Formula & System & Functional & Remark & Ru-C distance in the transition state (breaking bond) [Å] & Magnitude of the transition state's imaginary frequency (rigid slab) [cm-1] & Net Bader charge on the adsorbate in the transition state [e] & Zero-point correction to the forward barrier [eV] \\
\hline
reaction Ru(CH2CHCHCH)(PhEt)* → Ru(PhEt)* + CH2CHCHCH* on Ru(0001) & PhEt: ethylbenzene & rev-vdW-DF2 & - & 2.63 & 98 & -0.31 & -0.02 \\
reaction Ru(CH3C(CH2)C(CH2)CH2)(CO)3* → Ru(CO)3* + CH3C(CH2)C(CH2)CH2* on Ru/Si-terminated CsCl-type RuSi(110) & - & rev-vdW-DF2 & - & 2.42 & 45 & -0.56 & -0.03 \\
reaction Ru(chd)(CO)3* → Ru(chd)(CO)2* + CO* on Al-terminated RuAl(100) & chd: 1,3-cyclohexadiene & rev-vdW-DF2 & DFT didn't follow the whole path & 2.83 & 29 & -2.78 & -0.04 \\